Simulation summary

| crystal | symmetry | functional | ΔE<sub>f</sub> [eV atom⁻¹] |
|---|---|---|---|
| FeRuO4 | P21/c | r²SCAN | -1.33 |
| NiGe<sub>2</sub>O<sub>6</sub> | #136 | r2SCAN+U | -1.47 |